Simulation summary

Cs2Pb2Cl3Br3 in P-4m2, no. 115 (+3% biaxial strain in the (001) plane) was studied in GGA-PBEsol, where its directionally averaged hole effective mass (harmonic mean) equals 0.216 m_0. SrYCo4C4 in F222 was studied in revPBE, where its volume per atom equals 11.9 Å³ per atom.